Computed values

* InGaN2 in P3m1, +1% biaxial strain in the (0001) plane: PBE (remark: without LO-TO splitting) top zone-centre optical mode 610 cm^-1
* Ge5SiN8 in F-43m, +4.5% uniaxial strain along [111], other dimensions held: PBEsol electron effective mass m* 0.38 m_0
* monoclinic ordered PdSi0.25Ge0.75 in #6, in the unit cell of Ni4SiGe3: revPBE electronic DOS in a window of about ±0.2 eV centered on the Fermi energy 0.195 states/eV per atom
* tetragonal In2BiF in #129, -2.4% equibiaxial strain in (001), other strain components zero: PBE+D3(BJ) mean NN distance 2.784 Å, minimum first-shell distance around F 2.455 Å, distance from fluorine to the furthest atom in its first coordination sphere 2.455 Å